{"compound": "rhombohedral Ag₃BiTe₃", "space_group": "R3̄, #148", "method": "DFT (r2SCAN)", "mean atomic volume [Å³ per atom]": 28.8}
{"compound": "rhombohedral FeAlO₃", "space_group": "R3c, #161", "method": "DFT (r2SCAN)", "largest atom-resolved magnetic moment [μ_B]": 3.77, "μ_0M [T]": 0.00, "energy advantage of parallel spin alignment over the best alternative arrangement [meV per magnetic atom]": -213, "measured": "FeAlO3 (orthorhombic, Pna21): saturation moment per atom = 0.08 μB (powder, approximate, spontaneous magnetization per Fe)"}
{"compound": "rhombohedral Mn₂FeTaO₆", "space_group": "R3, #146", "method": "r2SCAN+U", "calculated density [g/cm3]": 6.59, "energy relative to the most stable decomposition products [meV per atom]": 29}
{"compound": "monoclinic Mg₂Si₂SbP₃", "space_group": "C2, #5", "method": "DFT (r2SCAN)", "K_0 [GPa]": 69}
{"compound": "CaPb3Te4", "space_group": "Cmmm", "system": "start: r²SCAN", "method": "G0W0's levels and their symmetry (from r2SCAN, with HSE06's spin-orbit coupling)", "G0W0 class margin [eV]": 0.51, "E_inv (G0W0, negative for inverted bands) [eV]": 0.51}
{"compound": "orthorhombic CeMnH₄", "space_group": "Cmcm, #63", "method": "DFT (r2SCAN)", "remark": "not an altermagnet", "current spin polarization along the optimal direction [%]": 0.00, "maximal altermagnetic spin-splitting energy [eV]": 0.00, "avg. altermagnetic splitting ΔE_avg [eV]": 0.000}
{"compound": "monoclinic Cd₃TeS₂", "space_group": "Cc, #9", "method": "r2SCAN+rVV10", "heat of formation [eV atom⁻¹]": -0.68}
{"compound": "Sc2V2C3", "space_group": "P4/mmm", "method": "DFT (r2SCAN)", "heat of formation [eV atom⁻¹]": -0.35}
{"compound": "kaolinite Al₂Si₂O₅(OH)₄", "method": "hybrid DFT (HSE06)", "theoretical energy gap [eV]": 7.07}
{"compound": "cubic Ca₆Zn₂N", "space_group": "Fm3̄m, #225", "system": "(111) face", "method": "DFT (r2SCAN)", "specific surface energy [J m⁻²]": 0.61}
{"compound": "W5Mn4Ru", "space_group": "P4/mmm", "method": "DFT (r2SCAN)", "shear modulus [GPa]": 59, "Young's modulus [GPa]": 161}
{"compound": "orthorhombic Ni₂GaGe₃", "space_group": "C222₁, #20", "method": "DFT (r2SCAN)", "shear modulus [GPa]": 71, "Young's modulus [GPa]": 179}
{"compound": "tetragonal Ti₃Se", "space_group": "I4̄, #82", "method": "PBEsol+DMFT at 600 K with a fixed double counting, paramagnetic", "paramagnetic DMFT band gap [eV]": 0.0, "ratio of the DMFT effective mass to the band mass": 1.20, "DMFT electronic specific heat coefficient per formula unit [mJ/(mol K²)]": 9.5, "maximum DMFT instantaneous local moment √⟨m_z²⟩ [μ_B]": 1.67, "largest persistent on-site moment along one axis in the paramagnetic DMFT solution [μ_B]": 0.17}
{"compound": "hexagonal Sc₂Al", "space_group": "P6₃/mmc, #194", "method": "revTPSS", "calculated density [g/cm3]": 3.09, "Fermi-level density of states [per eV per atom]": 1.29}
{"compound": "sulvanite-type Cu₃TaTe₄", "method": "DD-r2SCANH with spin-orbit coupling", "smallest vertical gap relative to the band gap E_g, both from DD-r2SCANH [eV]": 0.63}
{"compound": "tetragonal Co₅SiB₂", "space_group": "I4/mcm, #140", "method": "DFT (r2SCAN)", "mean atomic volume [Å³ per atom]": 9.2}